DFT results

LaAg₂SnGe (I4mm) by OFR2 (remark: doubtful: it includes the strain energy of another functional's geometry) => enthalpy of formation -0.48 eV per atom
AgCd₂GaSe₄ (I4̄2m), aluminum atom occupying a gallium lattice site (Al_Ga), sublattice concentration 1/5 by r2SCAN+D3(BJ) => ΔE_sub -0.80 eV
MgZn₅O₆ (C2/m), (100)-oriented surface, d_slab = 12.8 Å by hybrid DFT (HSE06) => theoretical energy gap 2.68 eV
Ca2PdCuP2 (P-6m2), Ag substituting for Pd, 1 in 4 by MS-PBEl (remark: doubtful) => DOS within ~0.4 eV of EF 0.181 states/eV per atom